DFT results

| Crystal | Symmetry | Method | Theoretical band gap [eV] |
|---|---|---|---|
| anti-PbCl2-type Cs2Se | - | HSE06 | 2.91 |
| monoclinic Bi3Se4Br | C2/m, #12 | HSE06 | 1.57 |
| Ba3Al3N5 | P-1 | G0W0 with spin-orbit coupling | 3.03 |
| rhombohedral K4BeAs2 | R-3m, #166 | HSE06+D3 | 1.78 |